When a Zn atom (bonded to 4 O; 3.51 Å from the defect) at interstitial H (charge -1; as H on metal; nearest metals Zn at 1.8 Å, In at 1.9 Å, Zn at 2.5 Å, In at 3.4 Å and Zn at 3.5 Å) in amorphous phase of InGaZnO4 (3 K/ps quench) is calculated with DFT-r2SCAN (remark: not checked against measurements; a learned potential made the glass; usually not the lowest form at this charge; includes a lasting rearrangement of the glass; without the cell's charged background, about 0.2 eV higher per unit of positive charge; with the core hole its sign may differ), the initial-state ΔBE(Zn 1s) vs. the Zn mean in the defect-free film is -0.04 eV and the ΔEB(Zn 1s, initial state) with respect to the same site in the defect-free cell is 0.10 eV.